Q: What does PBEsol give for a sheet of Hf₃SnSe₈ (remark: doubtful: the cell and its end members may not have kept one structure)?
A: The mixing energy relative to isostructural SnSe₂ and HfSe₂ sheets is 39.18 meV atom⁻¹.